DFT results

monoclinic Br2 Cl1 Cr1 (C2/m) was studied in r²SCAN+rVV10, where its shear modulus equals 12 GPa and its E-modulus equals 31 GPa. Within r2SCAN meta-GGA, the tetragonal Au3 Mg2(110) surface (I4/mmm) is found to have a surface energy γ of 0.8 J m⁻². Within HSE06 hybrid DFT, orthorhombic Fe1 O5 Ti2 (Cmcm) is found to have a calculated energy gap of 2.0 eV. the orthorhombic Sc3 Te1(112) surface (Cmcm) was studied in DFT (PBEsol), where its E_vac − E_F equals 3.5 eV. tetragonal As1 Nd1 O1 Zn1 (P4/nmm) was studied in the study of doping limits (r²SCAN, against HSE06's band edges), where its E_C − E_F at the n-type doping limit equals 0.54 eV, its Fermi-level limit for hole doping, measured upward from the top of the valence band equals -0.80 eV and its minimum of the electron and hole doping limits equals -0.80 eV. Within r2SCAN meta-GGA, orthorhombic Hg2 Sc7 Te2 (Imm2) is found to have a ρ_calc of 6.14 g/cc, an energy above the lowest-energy combination of other phases of 37 meV atom⁻¹, an atomisation energy per atom of 3.75 eV per atom and a DOS at E_F of 0.75 per eV per atom. When Te1 Zn1 (ZnS type, F-43m) is measured, the cohesive energy is 109 kcal/mol (atomization enthalpy at 298 K, thermochemical cycle). When Te1 Zn1 (cubic, F-43m) is measured, the density is 5.636 g/cm³ (single crystal, 298 K). hexagonal Te1 Zn1 (P6₄22) was studied in r²SCAN+rVV10, where its ρ_calc equals 6.29 g/cc, its energy above the lowest-energy combination of other phases equals 141 meV atom⁻¹ and its atomisation energy per atom equals 2.49 eV per atom. Within r2SCAN meta-GGA, tetragonal As2 O1 Sr1 Ti2 (P4/mmm) is found to have a shear modulus of 27 GPa and an E-modulus of 73 GPa. Within r2SCAN meta-GGA, tetragonal Cu1 Fe1 Sb1 (P4/nmm) is found to have a B_0 of 106 GPa. Within the study of adsorption in BEEF-vdW (on RPBE's structures), the ε-Ti₂N(110) surface (P4₂/mnm) is found to have a Bayesian error estimate σ for the adsorption energy of oxygen (BEEF-vdW) of 0.28 eV. Within HSE06 hybrid DFT, monoclinic Cu2 Se3 Si1 (Cc) is found to have a calculated lowest direct bandgap of 1.40 eV and a calculated SOC-corrected band gap of 1.36 eV. triclinic Cd2 In6 Mg3 (P1̄) was studied in r²SCAN+rVV10, where its magnetic moment equals 0.0 μ_B/atom. Within r2SCAN meta-GGA, trigonal Mo2 O8 Zr1 (P3̄m1) is found to have a shear modulus of 13 GPa and an E-modulus of 34 GPa. Within r2SCAN meta-GGA, monoclinic Er3 Si4 Tb2 (P2₁/c) is found to have an average formation energy E_f for a vacancy set of 1.57 eV. Within a search for surface states (r²SCAN), tetragonal ordered PtSe₀.₂₅S₀.₇₅ (P4̄m2) is found to have a calculated intrusion of empty surface bands into the bulk gap of 0.00 eV, a calculated energy by which filled surface states extend into the bandgap of 0.17 eV and a calculated total extent of surface states into the band gap of 0.17 eV. monoclinic Cu1 Rb1 Te3 Zr1 (P2₁/m) was studied in r²SCAN+rVV10, where its average electron effective mass equals 0.61 mₑ. Within r2SCAN meta-GGA, the (114) surface of HfTiRh2 (P4/mmm) is found to have a surface energy γ of 2.0 J m⁻². Within r²SCAN+rVV10, monoclinic Os1 Si2 Th2 (C2/m) is found to have a surface energy γ of the lowest-energy face in its most stable termination of 1.26 J m⁻² and a Φ (lowest-energy face, lowest-energy termination) of 2.62 eV. Within the study of doping limits (r²SCAN, against HSE06's band edges), chalcopyrite MgSiP2 (I-42d) is found to have an E_C − E_F at the n-type doping limit of -0.429 eV and a Fermi-level limit for hole doping, measured upward from the top of the valence band of 0.28 eV. A neutral O vacancy in orthorhombic Ba3 O8 Ti3 (Cmcm) (O-rich growth conditions) was studied in r2SCAN meta-GGA, where its E_form equals 5.6 eV. Within r²SCAN+rVV10, Pb2Te3 (C2/c) is found to have an enthalpy of formation of -0.3 eV per atom. Within DFT (PBEsol), orthorhombic In1 Ni2 Y2 (Cmmm) is found to have an enthalpy of formation of -0.5 eV per atom. Within HSE06 hybrid DFT, tetragonal Ag1 Cl1 O4 Pb4 (P4/n) is found to have a calculated energy gap of 3.0 eV. Mg2GeS4 (Pnma) was studied in DD-RSH-CAM with spin-orbit coupling, where its calculated E_g^dir − E_g (DD-RSH-CAM) equals 0.10 eV.